DFT results

Task: estimate the PBEsol result for the (100) surface of MnFe2B in I-4 (8.3 Å film) (remark: doubtful).
Answer: surface energy per unit area 3.34 J/m2

Q: What does rev-vdW-DF2 give for the Cd1 Hg2 S1 Te2 (100) surface in Imm2 (8.9 Å film) (remark: doubtful: it includes the strain energy of another functional's geometry)?
A: The surface energy per unit area is 0.27 J/m2.

Q: What does HSE06 give for the intermetallic W<sub>4</sub>Mo<sub>3</sub> (001) surface in C2/m (10.4 Å film) (remark: doubtful: it includes the strain energy of another functional's geometry)?
A: The surface energy per unit area is 4.25 J/m2.

Task: estimate the MACE-MPA-0 (machine-learned potential) result for the intermetallic Mn<sub>5</sub>Al (100) surface in Cmmm (5.8 Å film).
Answer: surface energy per unit area 2.35 J/m2